Computed values

the aqueous cleavage of the Si-O bond of SiF3-OGa(OH)2(H2O) (a cluster model of a silicate of Ga) by HF2⁻, 3 further explicit waters, etchant at 1 mol/L, associative path by PBE0-D3(BJ)/SMD//B3LYP-D4 (remark: this method missed its lab check; the change with temperature is unreliable; the metal has fewer neighbors than in many solids, so may react far more easily than its film; the metal may hold too few waters; forms with a further bridge, which can be much lower, were left out) → log10(k_Eyring/s⁻¹) per bond at 80 °C with 1 mol/L etchant 6.4
aqueous wet-etch step in which NH3 breaks the Si-Cl bond of Si(SiH3)3-Cl (a cluster model for silicon previously etched with a halogen), 3 additional explicit H₂O, etchant at 1 mol L⁻¹, associative reaction path by LC-ωPBE-D3(BJ)/SMD//B3LYP-D4 (remark: this method missed its lab check; the change with temperature is unreliable; rough, as its top isn't a saddle) → log10(k_Eyring/s⁻¹) per bond at 80 °C with 1 mol/L etchant 5.2
Si–O bond cleavage in Si(OH)2F-OSi(OH)3 (a cluster model of SiO2) by HF in aqueous solution, no additional explicit H2O molecules, 1 mol/L etchant, associative route by DLPNO-CCSD(T)/CBS//B3LYP-D4 plus ωB97M-V/SMD solvation (remark: this method missed its lab check; the change with temperature is unreliable) → log10(k_Eyring/s⁻¹) per bond at 80 °C with 1 mol/L etchant -3.7
aqueous-phase attack of the H2PO4⁻ ion that cleaves the Si–N bond of Si(NH2)2F-NHSiH3 (a cluster representing silicon nitride), 3 additional explicit H₂O, etchant at 1 mol L⁻¹, associative reaction path by r2SCAN-D4/SMD//B3LYP-D4 (remark: this method missed its lab check; the change with temperature is unreliable; probably overstates the barrier, as another protonated group would leave first; rough, as its top isn't a saddle; B3LYP-D4 and ωB97M-V disagree, so the saddle may be misplaced; ωB97M-V's Si-N barriers are far below those from measured etch rates) → log10(k_Eyring/s⁻¹) per bond at 80 °C with 1 mol/L etchant 4.2, log10(k_Eyring/s⁻¹) per bond at 160 °C with 1 mol/L etchant 6.0
attack of aqueous F⁻, accompanied by NH4⁺, on SiO2 (modeled by the Si(OSiH3)2(OH)-OH cluster) with rupture of the Si–O bond, 1 M pre-complexed etchant, +3 explicit H2O, associative route by r2SCAN-D4/SMD//B3LYP-D4 (remark: this method missed its lab check; the change with temperature is unreliable) → log₁₀(k_TST/s⁻¹) per bond (80 °C, [preassociated etchant] = 1 M) 3.1
aqueous oxidation of the Si-H bond of Si-H on the dimer of a nine-atom cage cut from Si(100) and capped with H (a cluster model of silicon) by peracetic acid, one-step oxidation pathway at c_etchant = 1 M, model with 3 additional explicit H₂O by ωB97M-V/SMD//B3LYP-D4 (remark: this method missed its lab check) → log10(k_Eyring/s⁻¹) per bond at 25 °C with 1 mol/L etchant -10.9, log10 of the bimolecular Eyring rate constant per bond (L mol⁻¹ s⁻¹, 25 °C, dilute limit) -10.9
Y–O bond cleavage in Y(OH)F(H2O)-OY(OH)2(H2O) (a cluster model of Y2O3) by H3PO4 in aqueous solution, 3 additional explicit water molecules, 1 M etchant, pathway in which the metal first binds the incoming group by LC-ωPBE-D3(BJ)/SMD//B3LYP-D4 (remark: this method missed its lab check; the change with temperature is unreliable; the vibrations don't confirm a saddle; the metal has fewer neighbors than in many solids, so may react far more easily than its film; the metal may hold too few waters; ωB97M-V's barriers on metals are below measured ones; forms with a further bridge, which can be much lower, were left out) → log10(k_Eyring/s⁻¹) per bond at 80 °C with 1 mol/L etchant 6.9, log10(k_Eyring/s⁻¹) per bond at 160 °C with 1 mol/L etchant 7.8
Ge–Cl bond-breaking reaction of Ge(OH)3-Cl with H3PO4 in water, 3 additional explicit H₂O, etchant at 1 mol L⁻¹, associative reaction path by ωB97M-V/C-PCM//B3LYP-D4 (remark: this method missed its lab check; the change with temperature is unreliable) → log10(k_Eyring/s⁻¹) per bond at 80 °C with 1 mol/L etchant 6.2
the aqueous cleavage of the Sn-O bond of Sn(OH)3-OSn(OH)2CH3 (a cluster model of a tin-oxo resist) by HF with H3O⁺, 3 further explicit waters, etchant at 1 mol/L, its parts already together, a path on which the metal first binds the new group by PBE0-D3(BJ)/SMD//B3LYP-D4 (remark: this method missed its lab check; the change with temperature is unreliable; the metal has fewer neighbors than in many solids, so may react far more easily than its film; the metal may hold too few waters; ωB97M-V's barriers on metals are below measured ones; forms with a further bridge, which can be much lower, were left out) → log₁₀(k_TST/s⁻¹) per bond (80 °C, [preassociated etchant] = 1 M) 7.2
Si–O bond cleavage in Si(OH)F2-OSiH3 (a cluster model of SiO2) by F⁻ in aqueous solution, 4 additional explicit H₂O, etchant at 1 mol L⁻¹, associative reaction path by LC-ωPBE-D3(BJ)/SMD//B3LYP-D4 (remark: this method missed its lab check; the change with temperature is unreliable) → log10(k_Eyring/s⁻¹) per bond at 80 °C with 1 mol/L etchant 3.8
aqueous-phase oxidation by H2O2 of the Si-H bond in silicon modeled as a SiH(SiH3)2-H cluster, microsolvated with 1 extra H2O, 1 mol·L⁻¹ etchant, oxidation in several steps by r2SCAN-D4/SMD//B3LYP-D4 (remark: this method missed its lab check; the change with temperature is unreliable) → log10(k_Eyring/s⁻¹) per bond at 80 °C with 1 mol/L etchant -8.6
NH3-mediated aqueous Si–O bond hydrolysis in the Si(NH2)3-OSiH3 cluster model of SiO_xN_y, 3 additional explicit H₂O, etchant at 1 mol L⁻¹, associative reaction path by PBE0-D3(BJ)/SMD//B3LYP-D4 (remark: this method missed its lab check; the change with temperature is unreliable; probably overstates the barrier, as another protonated group would leave first) → log10(k_Eyring/s⁻¹) per bond at 80 °C with 1 mol/L etchant 1.9